{"formula": "gaseous BH3(NCMe)", "case": "name: (acetonitrile)trihydridoboron", "xc": "binary-encounter-Bethe (BEB) theory on G0W0 levels//ωB97X-D3(BJ)", "remark": "not checked against measurements", "Maxwell-averaged electron ionisation rate coefficient ⟨σv⟩ at Te = 2 eV [m³/s]": 2.3e-16, "Maxwell-averaged electron ionisation rate coefficient ⟨σv⟩ at Te = 3 eV [m³/s]": 1.9e-15, "Maxwell-averaged electron ionisation rate coefficient ⟨σv⟩ at Te = 5 eV [m³/s]": 1.3e-14, "Maxwell-averaged electron ionisation rate coefficient ⟨σv⟩ at Te = 10 eV [m³/s]": 6.7e-14}
{"formula": "Pt in place of one Si atom 5.1 Å below the Si-terminated C49-TiSi2(021) surface", "case": "axes a < c < b", "xc": "BEEF-vdW on rescaled rev-vdW-DF2 geometries", "remark": "the same calculation in rev-vdW-DF2 missed its lab check on pure metals; the real surface would probably be partly covered by its own adatoms", "formation energy of substitutional Pt on the Si site (referenced to the elemental solids) [eV]": -0.17}
{"formula": "a-InGaZnO (In:Ga:Zn = 5:1:6)", "case": "O atom (neighbours Ga at 1.92 Å (which has 5 O), Zn at 1.96 Å (4 O), In at 2.09 Å (4 O); 2.94 Å from the defect) at an O vacancy with one H 3.5 Å away (charge 0; as H on metal; the missing O was bonded to 3 In; the metals nearest to the vacant site are In at 2.0 Å, In at 2.3 Å, In at 2.5 Å, In at 2.8 Å and Zn at 3.4 Å)", "xc": "r²SCAN", "remark": "a learned potential made the glass; it may ionize in a larger cell; this form is never the stable one in HSE06", "s-orbital spin population in the atom's PAW sphere [electrons]": 0.004, "p-electron spin moment of the atom within its PAW sphere [electrons]": 0.044}
{"formula": "TaB2 (tantalum diboride)", "sg": "P6/mmm", "case": "vacancy-mediated Cr diffusion, substituting for Ta, as a complex with a vacant Ta site", "xc": "optB86b-vdW on r2SCAN geometries", "m_Cr at the TS [μ_B]": 0.49}
{"formula": "gas-phase ligand exchange via proton transfer RhF6 + HN(CH3)2 → Rh(N(CH3)2)F5 + HF", "xc": "ωB97X-D3(BJ)", "remark": "spin-contaminated", "reaction entropy change ΔS at 298 K and a pressure of 1 bar [J/(mol K)]": -9.3, "change in zero-point energy on reaction [kJ/mol]": -13.7}
{"formula": "bare (0001)-oriented ruthenium surface", "case": "C atom (in C3H9Si; bonded to 3 H and Si, and to Ru of the surface; one of 2 alike) of the adsorbed product of the step SiMe3(NMe2) → SiMe3* + NMe2*, adsorbed at a surface density of 0.99 × 10¹⁴ per cm²", "xc": "PBEsol ΔSCF on r2SCAN+rVV10 geometries", "remark": "not checked against measurements; the product may have lower forms", "core-level C 1s binding-energy shift (relative to C bonded to 3 H and Si in gaseous SiMe3(NMe2), after adding the adsorbate-free surface's work function) [eV]": -0.75}
{"formula": "the aqueous cleavage of the Nb-O bond of NbO(OH)2-ONbO(OH)2 (a cluster model of Nb2O5) by F⁻", "case": "3 further explicit waters, etchant at 1 mol/L, a path on which the metal first binds the new group", "xc": "r2SCAN-D4/SMD//B3LYP-D4", "remark": "this method missed its lab check; rough, as its top isn't a saddle; the metal has fewer neighbors than in many solids, so may react far more easily than its film; the metal may hold too few waters; ωB97M-V's barriers on metals are below measured ones; forms with a further bridge, which can be much lower, were left out", "Gibbs energy of activation at 25 °C taken as the largest increase from the reactants or any preceding minimum [kJ/mol]": 41.3, "log10 of the reaction rate per bond in 1/s from the Eyring equation at 25 °C with 1 M etchant": 5.6}
{"formula": "amorphous oxide of Ga and Zn in the atomic ratio 1:1", "case": "O atom (bonded to 2 Ga and 2 Zn at 1.88 to 2.32 Å), pristine, quenched model 5", "xc": "HSE06 on r2SCAN geometries", "remark": "such values missed their lab check; a learned potential made the glass; the sign means little, as η is near 1", "oxygen-17 quadrupolar coupling C_Q [MHz]": 2.64}
{"formula": "zinc-blende gallium arsenide", "case": "Na at the Ga position (Na_{Ga}), spin magnetic moments of 0 and 1 μB in charge states 0 and -1, respectively", "xc": "HISS", "remark": "the spin is unsure; may be a broken-symmetry spin state; such values missed their lab check", "effective harmonic phonon energy of the q = 0 potential energy curve in the 0/-1 configuration coordinate diagram [meV]": 11, "E(q = -1, Req of q = 0) − E(q = -1, Req of q = -1) [eV]": 0.30, "electron–phonon coupling strength (Huang–Rhys factor) in charge state -1, from the geometry of charge state 0": 25, "effective harmonic phonon energy of the q = -1 potential energy curve in the 0/-1 configuration coordinate diagram [meV]": 12, "full width at half maximum of the emission band at 0 K for electron capture at charge 0 [eV]": 0.12}
{"formula": "amorphous In-Zn oxide (In:Zn = 2:1)", "case": "O atom (bonded to 3 In and 2 Zn; 3.61 Å from the defect) at interstitial H (charge -1; as H on metal; nearest metals In at 1.8 Å, Zn at 2.2 Å, Zn at 2.5 Å, In at 2.7 Å and In at 3.0 Å)", "xc": "LAK on r2SCAN geometries", "remark": "such values missed their lab check; a learned potential made the glass; usually not the lowest form at this charge; includes a lasting rearrangement of the glass", "oxygen-17 quadrupolar coupling C_Q [MHz]": 3.48}
{"formula": "m-hafnium oxide", "case": "Y-Y pair (Y_{Hf}–Y_{Hf}), charge -1, spin 1/2, about C1 symmetry, nucleus: Hf with 7 O at 2.04 to 2.26 Å, 3.89 Å from the atom with the most spin", "xc": "r2SCAN on HSE06 geometries", "remark": "a lower, rearranged state exists", "local spin population from Voronoi analysis [electrons]": -0.001}
{"formula": "tellurium-I", "case": "C at a substitutional site (C_{Te})", "xc": "HSE06", "remark": "an unsure finite-size correction; a charge may not be stable; unreliable, as a larger cell changes the relaxation energy greatly; this method missed its lab check on levels", "Franck-Condon shift dFC for capture of a hole by a center of charge -2 [eV]": 0.15, "mean energy of the phonons coupled to hole capture by a centre of charge -2 [meV]": 19}
{"formula": "regular bond between two germanium atoms near the Ge(001)/GeO2 interface", "case": "1.1 Å from interface 1 on the Ge side", "xc": "HISS", "remark": "one site in one model; shallow levels aren't counted", "stable charge q for EV ≤ EF ≤ EC of Ge [e]": 0.00}
{"formula": "the aqueous conversion of [Co(CH2N5)(CH3N5)(OH)(H2O)3]⁺ (octahedral, singlet, ligand bound by 2 ring N, protonated at ring N) to [Co(CH2N5)2(H2O)4]⁺ (octahedral, quintet, ligand bound by 2 ring N)", "case": "balanced by liquid water; ligand, in any protonation state: 5-aminotetrazolate", "xc": "PBE0-D3(BJ)/SMD//B3LYP-D4 with no outer waters", "remark": "not checked against measurements", "ΔG⦵ at 25 °C [kJ/mol]": -21.1}
{"formula": "amorphous oxide of Ga and Zn in the atomic ratio 1:2", "case": "Ga atom (bonded to 4 O; 3.94 Å from the defect) at interstitial H (charge +1; as a hydroxyl; nearest metals Zn at 2.3 Å, Zn at 2.4 Å, Ga at 2.5 Å, Zn at 2.5 Å and Zn at 2.5 Å)", "xc": "r²SCAN", "remark": "not checked against measurements; a learned potential made the glass; without the cell's charged background, about 0.2 eV higher per unit of positive charge; with the core hole its sign may differ", "initial-state Ga 1s core-level binding energy shift relative to the Ga average in the defect-free film [eV]": 0.60, "change in the atom's initial-state Ga 1s binding energy on introducing the defect [eV]": 0.10}
{"formula": "monoclinic gallium oxide", "case": "Cl-Fe pair (Cl_{O}–Fe_{Ga}), charge +1, spin 5/2, on the O site with 3 Ga at a mean 1.91 Å and the Ga site with 6 O at a mean 2.00 Å, about C1 symmetry, nucleus: Cl with 2 Ga at 2.27 to 2.40 Å and 1 Fe at 2.40 Å, part of the defect, 2.4 Å from the atom with the most spin", "xc": "DD-PBE0 on HSE06 geometries", "eQV_zz/h for ³⁵Cl [MHz]": -14.9, "local spin population from Voronoi analysis [electrons]": 0.060}
{"formula": "β-Si3N4(0001) with 6.0 NH2 and 6.0 NH per nm²", "case": "reaction N-H* + AlH3(NEtMe2) → N-AlH2(NEtMe2)* + H2 (first ligand exchange), 1.50 nm² cell", "xc": "HSE06-D3(BJ)//r2SCAN+rVV10", "remark": "r2SCAN+rVV10 missed its lab check on barriers", "reaction barrier with respect to the adsorbed initial state [eV]": 1.10, "E(TS) − E(separated reactants) [eV]": 0.18, "reverse energy barrier from the product state before desorption [eV]": 1.06}
{"formula": "bare (100)-oriented copper surface", "case": "ordered monolayer of the alkyne C12H5F17 (R-C≡CH → RCC* + ½ H2, R = 1H,1H,2H,2H-perfluorodecyl), 3.16 molecules per square nanometre, with 1 in the computational cell", "xc": "rev-vdW-DF2", "remark": "this kind of calculation missed its lab check", "adlayer thickness from the outermost atom of the uncoated surface to that of the adsorbates, disregarding hydrogen [Å]": 12.3}
{"formula": "N vacancy near the interface of SiO2 on Si3N4 (model 2)", "case": "interface 2, depth 1.2 Å into a-Si3N4, 3 silicon neighbors", "xc": "HISS", "remark": "one site in one model; the defect moves or rebonds away from this site; the same calculation in HSE06 missed its lab check", "(+1/-1) charge transition level above the a-Si3N4 VBM [eV]": 2.68}
{"formula": "hydroxyl-terminated wurtzite ZnO(0001) with bridging OH at a surface density of 5.6 nm⁻²", "case": "surface O atom (bonded to H and Zn; accepting an H bond from O; 0.6 Å above the adsorbate-free surface's top heavy atom) beside the adsorbed product of the step O-H* + ZrCp(NMe2)3 → O-Zr(C5H5)(NMe2)2* + HNMe2, adsorbed at a surface density of 0.92 × 10¹⁴ per cm²", "xc": "r2SCAN on r2SCAN+rVV10 geometries", "remark": "the slab has an unscreened polarization field; the product may have lower forms", "ground-state QTAIM charge of O [e]": -1.29, "atoms-in-molecules (AIM) charge on O with the core vacancy present and its charge counted [e]": -0.81}
{"formula": "amorphous In2O3", "case": "In atom (bonded to 5 O at 2.10 to 2.22 Å), pristine, quenched model 7", "xc": "HSE06 on r2SCAN geometries", "remark": "such values missed their lab check, which had only other elements; a learned potential made the glass", "quadrupole coupling constant C_Q of ¹¹⁵In [MHz]": -165}
{"formula": "Si(100)-(2×1) slab fully F-capped at the dimers, one F per dimer atom", "case": "etch step F(g) → F (on its neighbour Si), with the surface's Si-Si parted (the first reaction of F• near the C-Si back bond of (*Si)2CF2; once the site has reacted with 1 F2; C in place of the reacting Si atom), 1.18 nm² slab cell", "xc": "r2SCAN+rVV10", "remark": "its electronic state is in doubt; the etchant has already bound at the start; the saddle may be that of another motion", "r(Si-F) at the TS, bond formed [Å]": 2.00, "lower bound on the imaginary-mode wavenumber of the transition state [cm⁻¹]": 291}
{"formula": "monoclinic zirconia", "sg": "P21/c", "case": "C-N pair (C_{O}–N_{O}), charge 0, spin 1/2, on the O site with 4 Zr at a mean 2.21 Å and the O site with 3 Zr at a mean 2.09 Å, about C1 symmetry, nucleus: O with 3 Zr at 2.06 to 2.14 Å, 4.95 Å from the atom with the most spin", "xc": "HSE06", "remark": "this charge is never the stable one", "oxygen-17 hyperfine interaction tensor eigenvalue closest to zero [MHz]": -9.11, "principal component of A(¹⁷O) with the second-largest magnitude [MHz]": -9.21, "oxygen-17 hyperfine interaction tensor eigenvalue farthest from zero [MHz]": -13.8, "core contribution to the ¹⁷O Fermi contact term [MHz]": 1.03}
{"formula": "wurtzite aluminum nitride", "sg": "P63mc", "case": "As at the Al position (As_{Al}), spin magnetic moments of 1 and 0 μB in charge states -1 and -2, respectively", "xc": "DD-r2SCAN", "remark": "one charge is never the lowest (negative U)", "total mass-weighted distortion ΔQ (-1/-2) [amu^½ Å]": 1.85, "maximum atomic displacement between charge states -1 and -2 [Å]": 0.23}
{"formula": "bare TiN(100) surface", "case": "surface Ti atom (bonded to 5 N, and to C of the adsorbate; 0.1 Å below the adsorbate-free surface's top heavy atom) beside the adsorbed product of the step CCTBA → CO* + C11H10Co2O5* (CCTBA dissociates at its Co-C bond), adsorbed at a surface density of 0.86 × 10¹⁴ per cm²", "xc": "r2SCAN ΔSCF on r2SCAN+rVV10 geometries", "remark": "its lab check passed, but had no case like this; the product may have lower forms", "Ti 2p3/2 CLS relative to the substrate component [eV]": -0.09, "initial-state term of ΔEB(Ti 2p3/2) relative to the substrate line [eV]": -0.11, "core-hole screening contribution to the Ti 2p3/2 BE shift relative to the substrate signal [eV]": 0.02}
{"formula": "defect complex of an oxygen vacancy and an added fluorine atom near the a-HfO2/a-Al2O3 heterointerface", "case": "a-HfO2 side of interface 1, d = 1.9 Å", "xc": "HSE06", "remark": "one site in one model", "net spin magnetic moment in charge state 0 [μ_B]": 1, "d_min of the F atom (bond to Hf, q = 0) [Å]": 2.071, "intrinsic atomic orbital (IAO) partial charge of F in charge state 0 [e]": -0.50, "peak single-atom spin from Hirshfeld population analysis, on Hf, in the 0 charge state [μ_B]": 0.36}
{"formula": "reactant complex of the gas-phase oxidative addition IrCp + CH3OH → IrH(CH3O)Cp", "case": "total spin 1", "xc": "ωB97X-D3(BJ)", "entropy relative to the separated reactants at 298 K and 1 bar [J/(mol K)]": -158.6, "Σq_Hirshfeld (atoms of reactant 1) [e]": -0.23, "total spin population on the atoms of the first reactant": 1.93}
{"formula": "Sb_2 cluster on a 1T-PtSe2 monolayer", "case": "lowest-energy structure found, unreacted with the surface", "xc": "r2SCAN+rVV10", "remark": "this method missed its lab check", "per-atom atomization energy of the supported cluster, to free atoms and the bare surface [eV]": 1.68}
{"formula": "4H-SiC(0001), with one H on each top Si atom, after replacing 9.2 H per nm² by I", "case": "0.98 nm² cell", "xc": "r2SCAN+rVV10", "remark": "a rebuilt layer, which a real surface needn't reach; on the hexagonally stacked one of this polytype's two terraces; this method missed its lab check on level shifts", "vacuum potential energy step change from the unmodified surface, relative to the deep-slab potential [eV]": 0.76}
{"formula": "BH2 adsorbed on the Mo(110) surface precovered with 4.5 × 10^14 N(CH3)2/cm²", "case": "slab cell with a surface area of 1.12 nm²", "xc": "rev-vdW-DF2", "remark": "the layer rearranges into a higher form than its reference, and a lower one may exist", "minimum adsorbate–surface B–Mo distance [Å]": 2.17, "minimum adsorbate–surface H–Mo distance [Å]": 1.85, "d_max(B-H) within the adsorbate [Å]": 1.31}
{"formula": "CoSi2", "sg": "Fm-3m", "case": "Ca on Co's site", "xc": "r²SCAN", "Bader charge on Ca [e]": 1.17, "local magnetic moment on Ca [μ_B]": 0, "relaxation volume ΔV_rel [Å3]": 26.5, "nearest Ca–Si separation [Å]": 2.76}
{"formula": "a-InGaZnO (In:Ga:Zn = 1:3:6)", "case": "O atom (bonded to 2 Ga and 1 Zn; to 2 Ga and 2 Zn without the defect; 3.16 Å from the defect) at an O vacancy with one H 2.5 Å away (charge -1; as H on metal; the missing O was bonded to 1 Ga and 2 Zn; the metals nearest to the vacant site are Zn at 1.3 Å, Ga at 1.7 Å, Ga at 2.8 Å, Zn at 2.9 Å and Zn at 3.4 Å)", "xc": "r²SCAN", "remark": "such values missed their lab check; a learned potential made the glass; metals trap two of the electrons, and in HSE06 such forms are almost never as stable as charge +1", "oxygen-17 quadrupolar coupling C_Q [MHz]": 3.46, "EFG asymmetry parameter η": 0.63}